NiCo4Ge2 (space group R-3m), +1.5% biaxial strain in the (0001) plane by hybrid DFT (HSE06) -> average DOS within approximately ±0.2 eV of the Fermi level 0.445 states/eV per atom, spin polarization near the Fermi level -48.78 %, maximum site-projected spin moment 1.632 μB
NbIr2Al (space group Fm-3m) by SOGGA -> average DOS within approximately ±0.2 eV of the Fermi level 1.435 states/eV per atom, ⟨vF⟩ 2.301 10⁵ m/s